Simulation summary

At the r2SCAN level, an In atom (neighbours O at 2.11, 2.12, 2.16, 2.19, 2.29 and 2.35 Å; nearest metal Ga at 3.05 Å; 2.94 Å from the defect) at interstitial H (charge +1; as a hydroxyl; nearest metals Ga at 2.4 Å, Ga at 2.4 Å, Ga at 2.4 Å, In at 2.8 Å and In at 2.9 Å) in amorphous In-Ga mixed oxide with a molar In-to-Ga ratio of 2:1 (remark: not checked against measurements; a learned potential made the glass; without the cell's charged background, about 0.2 eV higher per unit of positive charge; with the core hole its sign may differ) shows an initial-state In 1s core-level shift (CLS) from the mean In binding energy in the defect-free film of 0.17 eV and an initial-state In 1s core-level binding energy shift relative to the same atom in the defect-free structure of 0.42 eV.
According to r2SCAN, an In atom (bonded to 6 O; to 5 O without the defect; 3.71 Å from the defect) at an O vacancy (charge +2; the missing O was bonded to 3 In; nearest metals In at 2.3 Å, In at 2.4 Å, In at 2.5 Å, Zn at 3.2 Å and In at 3.4 Å) in In-Ga-Zn oxide (amorphous, 2:1:2 metal atomic ratio) (remark: not checked against measurements; a learned potential made the glass; includes a lasting rearrangement of the glass; without the cell's charged background, about 0.2 eV higher per unit of positive charge; with the core hole its sign may differ) has an initial-state In 1s core-level shift (CLS) from the mean In binding energy in the defect-free film of 0.04 eV and an initial-state In 1s core-level binding energy shift relative to the same atom in the defect-free structure of 0.01 eV.
According to r2SCAN, an In atom (bonded to 6 O; 3.51 Å from the defect) at an O vacancy holding one H (charge -1; as H on metal; the missing O was bonded to 2 In, 1 Ga and 1 Zn; nearest metals Zn at 2.0 Å, Ga at 2.1 Å, In at 2.3 Å, In at 2.5 Å and In at 3.2 Å) in In-Ga-Zn oxide (amorphous, 3:1:1 metal atomic ratio) (remark: not checked against measurements; a learned potential made the glass; it may ionize in a larger cell; metals trap two of the electrons, and in HSE06 such forms are almost never as stable as charge +1; without the cell's charged background, about 0.2 eV higher per unit of positive charge; with the core hole its sign may differ) has an initial-state In 1s core-level shift (CLS) from the mean In binding energy in the defect-free film of -0.25 eV and an initial-state In 1s core-level binding energy shift relative to the same atom in the defect-free structure of -0.09 eV.
At the r2SCAN level, an In atom (bonded to 5 O; 2.60 Å from the defect) at interstitial H (charge +1; as a hydroxyl; nearest metals Zn at 2.6 Å, In at 2.6 Å, In at 2.7 Å, Zn at 2.9 Å and Ga at 3.2 Å) in amorphous InGaZnO4 (cooled at 270 K/ps) (remark: not checked against measurements; a learned potential made the glass; includes a lasting rearrangement of the glass; without the cell's charged background, about 0.2 eV higher per unit of positive charge; with the core hole its sign may differ) shows an initial-state In 1s core-level shift (CLS) from the mean In binding energy in the defect-free film of 0.55 eV and an initial-state In 1s core-level binding energy shift relative to the same atom in the defect-free structure of 0.05 eV.
According to r2SCAN, an In atom (bonded to 5 O and 1 H; to 5 O without the defect; 1.92 Å from the defect) at an O vacancy with one H 4.1 Å away (charge -1; as H on metal; the missing O was bonded to 2 In and 2 Zn; the metals nearest to the vacant site are Zn at 1.6 Å, In at 1.8 Å, In at 2.5 Å, In at 3.1 Å and Zn at 3.3 Å) in amorphous In-Zn mixed oxide with a molar In-to-Zn ratio of 1:1 (remark: not checked against measurements; a learned potential made the glass; metals trap two of the electrons, and in HSE06 such forms are almost never as stable as charge +1; without the cell's charged background, about 0.2 eV higher per unit of positive charge; with the core hole its sign may differ) has an initial-state In 1s core-level shift (CLS) from the mean In binding energy in the defect-free film of 0.21 eV and an initial-state In 1s core-level binding energy shift relative to the same atom in the defect-free structure of 0.45 eV.
According to r2SCAN, an In atom (bonded to 5 O; to 6 O without the defect; 2.32 Å from the defect) at an O vacancy (charge +2; the missing O was bonded to 2 In and 2 Zn; nearest metals Zn at 2.1 Å, In at 2.3 Å, In at 2.3 Å, Zn at 2.4 Å and Zn at 3.5 Å) in In-Ga-Zn oxide (amorphous, 2:1:3 metal atomic ratio) (remark: not checked against measurements; a learned potential made the glass; without the cell's charged background, about 0.2 eV higher per unit of positive charge; with the core hole its sign may differ) has an initial-state In 1s core-level shift (CLS) from the mean In binding energy in the defect-free film of 0.01 eV and an initial-state In 1s core-level binding energy shift relative to the same atom in the defect-free structure of 0.40 eV.
According to r2SCAN, an In atom (bonded to 5 O; 3.65 Å from the defect) at an O vacancy holding one H (charge -1; as H on metal; the missing O was bonded to 3 In; nearest metals In at 1.8 Å, In at 2.2 Å, In at 2.2 Å, In at 2.9 Å and In at 3.6 Å) in amorphous In-Ga-Zn oxide (In:Ga:Zn = 10:1:1) (remark: not checked against measurements; a learned potential made the glass; it may ionize in a larger cell; metals trap two of the electrons, and in HSE06 such forms are almost never as stable as charge +1; without the cell's charged background, about 0.2 eV higher per unit of positive charge; with the core hole its sign may differ) has an initial-state In 1s core-level shift (CLS) from the mean In binding energy in the defect-free film of 0.07 eV and an initial-state In 1s core-level binding energy shift relative to the same atom in the defect-free structure of -0.05 eV.
According to r2SCAN, an In atom (bonded to 4 O; 3.67 Å from the defect) at an O vacancy with one H 2.5 Å away (charge -1; as H on metal; the missing O was bonded to 4 In; the metals nearest to the vacant site are In at 1.6 Å, In at 1.9 Å, In at 2.4 Å, In at 2.6 Å and Zn at 3.6 Å) in amorphous In-Zn mixed oxide with a molar In-to-Zn ratio of 2:1 (remark: not checked against measurements; a learned potential made the glass; it may ionize in a larger cell; metals trap two of the electrons, and in HSE06 such forms are almost never as stable as charge +1; without the cell's charged background, about 0.2 eV higher per unit of positive charge; with the core hole its sign may differ) has an initial-state In 1s core-level shift (CLS) from the mean In binding energy in the defect-free film of 0.59 eV and an initial-state In 1s core-level binding energy shift relative to the same atom in the defect-free structure of 0.21 eV.
At the r2SCAN level, an In atom (bonded to 5 O; 3.09 Å from the defect) at an O vacancy with one H 2.2 Å away (charge -1; as H on metal; the missing O was bonded to 4 Zn; the metals nearest to the vacant site are Zn at 1.6 Å, Zn at 1.6 Å, Zn at 1.9 Å, Zn at 2.3 Å and Zn at 3.4 Å) in amorphous In-Zn mixed oxide with a molar In-to-Zn ratio of 1:5 (remark: not checked against measurements; a learned potential made the glass; it may ionize in a larger cell; metals trap two of the electrons, and in HSE06 such forms are almost never as stable as charge +1; without the cell's charged background, about 0.2 eV higher per unit of positive charge; with the core hole its sign may differ) shows an initial-state In 1s core-level shift (CLS) from the mean In binding energy in the defect-free film of -0.15 eV and an initial-state In 1s core-level binding energy shift relative to the same atom in the defect-free structure of -0.07 eV.
According to r2SCAN, an In atom (bonded to 4 O; 3.64 Å from the defect) at an O vacancy (charge 0; the missing O was bonded to 2 Ga and 1 Zn; nearest metals Zn at 1.5 Å, Ga at 1.8 Å, Ga at 2.1 Å, Zn at 3.1 Å and Zn at 3.3 Å) in amorphous In-Ga-Zn oxide (In:Ga:Zn = 1:1:2) (remark: not checked against measurements; a learned potential made the glass; includes a lasting rearrangement of the glass; with the core hole its sign may differ) has an initial-state In 1s core-level shift (CLS) from the mean In binding energy in the defect-free film of 0.31 eV and an initial-state In 1s core-level binding energy shift relative to the same atom in the defect-free structure of -0.13 eV.
According to r2SCAN, an In atom (bonded to 6 O; 3.59 Å from the defect) at interstitial H (charge -1; as H on metal; nearest metals Zn at 1.7 Å, Zn at 1.8 Å, Zn at 1.9 Å, Zn at 2.4 Å and Ga at 3.1 Å) in In-Ga-Zn oxide (amorphous, 1:3:6 metal atomic ratio) (remark: not checked against measurements; a learned potential made the glass; usually not the lowest form at this charge; includes a lasting rearrangement of the glass; without the cell's charged background, about 0.2 eV higher per unit of positive charge; with the core hole its sign may differ) has an initial-state In 1s core-level shift (CLS) from the mean In binding energy in the defect-free film of -0.26 eV and an initial-state In 1s core-level binding energy shift relative to the same atom in the defect-free structure of 0.17 eV.
According to r2SCAN, an In atom (neighbours O at 2.03, 2.09, 2.11, 2.21 and 2.28 Å; nearest metal Zn at 2.92 Å) in amorphous In-Zn mixed oxide with a molar In-to-Zn ratio of 1:2 (pristine structure from quench run 4) (remark: not checked against measurements; a learned potential made the glass) has an initial-state In 1s core-level shift (CLS) from the mean In binding energy in the defect-free film of -0.07 eV.